Calculated properties

Be5Se4S in I-4m2, no. 119 by r2SCAN+rVV10 -> formation energy per atom -0.99 eV/atom
Mg3VO2N2 in R-3m, no. 166 by r2SCAN -> formation energy per atom -2.09 eV/atom
MgPd3B in I4/mcm, no. 140 by r2SCAN -> formation energy per atom -0.47 eV/atom
CdIn in R-3m, no. 166 by r2SCAN+rVV10 -> formation energy per atom 0.02 eV/atom
LiPdBi in P6_3/mmc, no. 194 by r2SCAN -> formation energy per atom -0.44 eV/atom
YTiRuO6 in P312, no. 149 by r2SCAN -> formation energy per atom -2.64 eV/atom
MgHfS3 in R3c by r2SCAN -> formation energy per atom -1.69 eV/atom
Li2TiO3 (lithium metatitanate) in Immm, no. 71 by r2SCAN+U -> formation energy per atom -2.86 eV/atom; vs measured: Li2TiO3 (C2/c): formation enthalpy = -1670.7 kJ/mol, or -2.8859 eV/atom (298.15 K)
RbKFe2Si2O8 in P21 by r2SCAN+U+rVV10 -> formation energy per atom -2.42 eV/atom
ScTiTaMoC4 in P-6m2, no. 187 by r2SCAN -> formation energy per atom -0.71 eV/atom
VWO4 in P2/c, no. 13 by r2SCAN+U -> formation energy per atom -2.29 eV/atom
La5Ir3 in P4/ncc, no. 130 by r2SCAN -> formation energy per atom -0.73 eV/atom
SrGe2As2 in P42mc by r2SCAN -> formation energy per atom -0.56 eV/atom
K2Mg3Te4 in C222, no. 21 by r2SCAN+rVV10 -> formation energy per atom -1.13 eV/atom
HfZrOs2 in Amm2 by r2SCAN -> formation energy per atom -0.27 eV/atom
Ti3Ta3C4N2 in P-3m1, no. 164 by r2SCAN -> formation energy per atom -1.16 eV/atom